With optB86b-vdW on r2SCAN geometries, we obtain for Na dissolved in RhSi (#62) (rich limits set by the pure elements or spontaneous vacancies, ignoring other compounds) (remark: the same calculation in r2SCAN missed its lab check; this route is in doubt) an equilibrium activation energy of diffusion by Si vacancies, from its most stable site (Rh-rich) of 2.14 eV and an equilibrium activation energy of diffusion by Si vacancies, from its most stable site (Si-rich) of 5.07 eV.
With PBEsol on r2SCAN geometries, we obtain for dissolved K in TiSi2 (Fddd) (rich limits set by the pure elements or spontaneous vacancies, ignoring other compounds) (remark: the same calculation in r2SCAN missed its lab check) an equilibrium activation energy of diffusion by Si vacancies, from its most stable site (Ti-rich) of 2.21 eV and an equilibrium activation energy of diffusion by Si vacancies, from its most stable site (Si-rich) of 3.40 eV.